| crystal | space group | system | method | remark | e²qQ/h for ⁶⁹Ga [MHz] | site spin magnetisation (Voronoi-cell integration) [electrons] |
|---|---|---|---|---|---|---|
| beta-gallia | C2/m | O-site C adjacent to Ga-site Fe (C(O)–Fe(Ga)), charge +1, spin 2, on the Ga site with 6 O at a mean 2.00 Å and the O site with 3 Ga at a mean 1.87 Å, about Cs symmetry, nucleus: Ga with 6 O at 1.93 to 2.08 Å, 3.08 Å from the atom with the most spin, mean of 2 alike | DD-PBE0 on HSE06 geometries | may be spin-contaminated | 12.1 | 0.003 |